Zn<sub>2</sub>Ge<sub>2</sub>Se<sub>3</sub>Te<sub>3</sub> [Cm], on the lattice of Zn2Si2Se3Te3 / LDA (remark: doubtful: this method may have relaxed the cell to another structure than the given one) / density of states within about 0.2 eV of the Fermi energy: 0.611 states/eV per atom
cubic SrTiO<sub>3</sub>, +2% biaxial strain in the (001) plane / rigid-ion Morse (force field) / strain-induced change in total energy: 7.254 meV atom⁻¹ / average in-plane normal stress (+ tensile, − compressive): 4.663 GPa
Hf2Zr2SnS10 [R-3m] / MACE-MPA-0 (machine-learned potential) / G<sub>H</sub>: 29.41 GPa / polycrystalline Young's modulus (Hill): 74.74 GPa / C<sub>11</sub>: 185.9 GPa / C<sub>12</sub>: 71.15 GPa / C<sub>13</sub>: 40.91 GPa / C<sub>33</sub>: 31.08 GPa
Ru<sub>2</sub>Ir<sub>2</sub>Co [R3m] / r²SCAN / density of states within about 0.2 eV of the Fermi energy: 0.968 states/eV per atom / degree of spin polarisation around E<sub>F</sub>: -13.79 % / maximum spin magnetic moment on a single atom: 1.905 μ_B